Computed values

When a Zn atom (bonded to 4 O; 3.77 Å from the defect) at interstitial H (charge -1; as H on metal; nearest metals Ga at 1.6 Å, In at 2.1 Å, Zn at 2.6 Å, Zn at 3.2 Å and Zn at 3.3 Å) in InGaZnO4 quenched into the amorphous state at 3 K ps⁻¹ is calculated with HSE06 on r²SCAN geometries (remark: such values missed their lab check; a learned potential made the glass; usually not the lowest form at this charge; includes a lasting rearrangement of the glass), the electric quadrupole interaction constant C_Q(⁶⁷Zn) is 31.5 MHz.